amorphous InGaZnO4 of low density (5.53 g/cm³), Zn atom (bonded to 4 O; to 5 O without the defect; 2.61 Å from the defect) at an O vacancy holding one H (charge +1; as H on metal; the missing O was bonded to 1 In, 1 Ga and 2 Zn; nearest metals Ga at 1.9 Å, Zn at 2.0 Å, In at 2.3 Å, Zn at 2.6 Å and Ga at 3.5 Å) by LAK on r2SCAN geometries (remark: such values missed their lab check; a learned potential made the glass) -> zinc-67 quadrupolar coupling C_Q -8.7 MHz
methyl-terminated amorphous SiO2 with residual OH (2.8 Si-CH3 and 1.4 OH per nm²), a model of SiOCH, reaction Hthd → thd* + H* (by O-H scission, opening one of the surface's Si-O bonds; Hthd = 2,2,6,6-tetramethyl-3,5-heptanedione (enol)), 1.45 nm² of surface per supercell by r2SCAN+rVV10 (remark: one patch of a glass that a learned potential made; the slab may have a lower form) -> Bader partial charge on the reacting Si atom in the transition-state structure 3.36 e, Bader partial charge on the reacting H atom in the transition-state structure 0.62 e